At the LAK on r2SCAN geometries level, a Zn atom (bonded to 4 O and 1 H; to 4 O without the defect; 1.87 Å from the defect) at interstitial H (charge -1; as H on metal; nearest metals Ga at 1.7 Å, Zn at 1.9 Å, Ga at 2.4 Å, Ga at 2.6 Å and Ga at 3.2 Å) in a-InGaZnO4 (cooling rate 3 K/ps) (remark: such values missed their lab check; a learned potential made the glass; usually not the lowest form at this charge) shows a quadrupole coupling C_Q of ⁶⁷Zn of 10.1 MHz. According to transition-state theory on rev-vdW-DF2//r2SCAN+rVV10, tetrakis(ethylmethylamido)hafnium adsorbed on a full inhibitor layer of trimethoxy(propyl)silane (bound by Si(nPr)(OMe)3 + H* → SiC5H13O2* + CH4O; 2.8 per nm²), less one molecule per cell, on a-SiO2 (4.1 OH/nm²) (1.45 nm² cell, gas at 10 Pa) (remark: not checked against measurements; crowded by its periodic images; one patch of a glass that a learned potential made; the slab has a lower form; with estimated vibrations) has a log10 of the equilibrium fractional coverage by the intact molecule, ignoring reactions (250 °C) of -7.7.